{"formula": "NdScO3", "sg": "Pnma", "xc": "DD-RSH-CAM", "remark": "4f levels left out", "theoretical excess of the least direct gap over the band gap by DD-RSH-CAM [eV]": 0.03}
{"formula": "Cu₂CdSiSe₄", "sg": "No. 111", "xc": "DD-RSH-CAM with spin-orbit coupling", "theoretical excess of the least direct gap over the band gap by DD-RSH-CAM [eV]": 0.22}
{"formula": "Sr₂BeSi₂O₇", "sg": "No. 113", "xc": "DD-RSH-CAM with spin-orbit coupling", "theoretical excess of the least direct gap over the band gap by DD-RSH-CAM [eV]": 0.20}
{"formula": "La₂Zn₂O₅", "sg": "No. 62", "xc": "DD-RSH-CAM with spin-orbit coupling", "theoretical excess of the least direct gap over the band gap by DD-RSH-CAM [eV]": 0.00}
{"formula": "pyrite-type GeN₂", "xc": "DD-RSH-CAM with spin-orbit coupling", "theoretical excess of the least direct gap over the band gap by DD-RSH-CAM [eV]": 0.50}
{"formula": "MgHgZn₂S₄", "sg": "No. 121", "xc": "DD-RSH-CAM with spin-orbit coupling", "theoretical excess of the least direct gap over the band gap by DD-RSH-CAM [eV]": 0.00}
{"formula": "zinc-blende ZnS", "xc": "DD-RSH-CAM with spin-orbit coupling", "theoretical excess of the least direct gap over the band gap by DD-RSH-CAM [eV]": 0.00}
{"formula": "La₂Hf₂O₅S₂", "sg": "No. 139", "xc": "DD-RSH-CAM with spin-orbit coupling", "theoretical excess of the least direct gap over the band gap by DD-RSH-CAM [eV]": 0.00}
{"formula": "KInTe₂", "sg": "No. 140", "xc": "DD-RSH-CAM with spin-orbit coupling", "theoretical excess of the least direct gap over the band gap by DD-RSH-CAM [eV]": 0.37}
{"formula": "beta-Cd₃TeO₆", "xc": "DD-RSH-CAM with spin-orbit coupling", "theoretical excess of the least direct gap over the band gap by DD-RSH-CAM [eV]": 0.05}
{"formula": "α-Zr(SO₄)₂", "xc": "DD-RSH-CAM with spin-orbit coupling", "theoretical excess of the least direct gap over the band gap by DD-RSH-CAM [eV]": 0.00}
{"formula": "zinc-blende CaSe", "xc": "DD-RSH-CAM with spin-orbit coupling", "theoretical excess of the least direct gap over the band gap by DD-RSH-CAM [eV]": 0.06}